Computed values

Task: estimate the r2SCAN result for MoSiC2 (P3m1, trigonal) (remark: doubtful: it includes the strain energy of another functional's geometry).
Answer: E_f 0.15 eV/atom

Task: estimate the PBE+D3 result for delafossite LaCuO2 (R-3m).
Answer: E_f -2.23 eV/atom

Task: estimate the MACE-MPA-0+D3(BJ) (machine-learned potential) result for SnPbBa2O6 (Fm-3m, cubic).
Answer: E_f -2.19 eV/atom

Q: What does PBEsol give for Cr2Ti4HfN7 (R3m, rhombohedral) (remark: doubtful: it includes the strain energy of another functional's geometry)?
A: The E_f is -1.51 eV/atom.

Q: What does PBE give for PbCaTiSnO6 (I-4)?
A: The E_f is -2.25 eV/atom.

Q: What does PBE give for Ni2Pd2GeSi3 (Pm, monoclinic)?
A: The E_f is -0.43 eV/atom.

Task: estimate the PBE result for Sn3La5 (P63/mcm, hexagonal) (remark: doubtful: it includes the strain energy of another functional's geometry).
Answer: E_f -0.66 eV/atom

Q: What does PBE give for Ga5Ni3Er2 (Ibam, orthorhombic)?
A: The E_f is -0.60 eV/atom.

Task: estimate the PBE result for ReWS2Se2 (P3m1, trigonal) (remark: doubtful: it includes the strain energy of another functional's geometry).
Answer: E_f -0.43 eV/atom

Task: estimate the PBE+D3 result for Si5C3 (P-43m, cubic).
Answer: E_f 0.15 eV/atom

Task: estimate the PBE result for a two-dimensional (2D) nanosheet of InSbSeTe2.
Answer: E_f -0.24 eV/atom

Task: estimate the PBEsol result for InZnPt6 (P4/mmm, tetragonal) (remark: doubtful: it includes the strain energy of another functional's geometry).
Answer: E_f -0.35 eV/atom

Q: What does TPSS give for SnSi7C8 (R3m, rhombohedral) (remark: doubtful: it includes the strain energy of another functional's geometry)?
A: The E_f is -0.16 eV/atom.

Q: What does SevenNet-l3i5 (machine-learned potential) give for Cu6PtRh (P-6m2, hexagonal)?
A: The E_f is -0.06 eV/atom.

Task: estimate the WC result for Nb2LiNaO6 (R3, rhombohedral).
Answer: E_f -2.66 eV/atom

Q: What does LDA give for cubic double perovskite TaYBa2O6 (remark: doubtful: it includes the strain energy of another functional's geometry)?
A: The E_f is -3.67 eV/atom.

Task: estimate the PBE result for Sn2Mn3Ti3 (P-6m2, hexagonal) (remark: doubtful).
Answer: E_f -0.08 eV/atom

Q: What does r2SCAN give for ScBr2 (Fm-3m, cubic)?
A: The E_f is -1.52 eV/atom.

Q: What does PBE give for PbVS3 (P63/mmc)?
A: The E_f is -0.56 eV/atom.

Q: What does PBEsol give for V3CB2 (Amm2, orthorhombic)?
A: The E_f is -0.33 eV/atom.

Task: estimate the revPBE result for SnHf2SiO8 (I-4m2, tetragonal) (remark: doubtful: it includes the strain energy of another functional's geometry).
Answer: E_f -2.57 eV/atom

Q: What does PBEsol give for CuCNSe (R3m, rhombohedral)?
A: The E_f is 0.29 eV/atom.

Q: What does LDA give for WPI (P-6m2, hexagonal)?
A: The E_f is 0.11 eV/atom.

Task: estimate the PBE+D3(BJ) result for ZnSnO2 (P4mm, tetragonal).
Answer: E_f -1.13 eV/atom